Computed values

formula, case, functional, remark, total IR absorption intensity of these bonds' stretches in the step's initial state (E-field along the surface normal) [km/mol]
α-cristobalite SiO2(101) with 4.9 single silanols per nm², "those unreacted O-H bonds that were held in place (7 per cell) around the step O-MoCl4* + AlEt3 → O-MoEtCl3* + AlEt2Cl (earlier: MoCl5 binds at O-H and loses Cl as HCl), 1.6 nm² cell", finite-field PBEsol, not checked against measurements; another conformer than in r2SCAN+rVV10; each bond is taken as a local mode, 323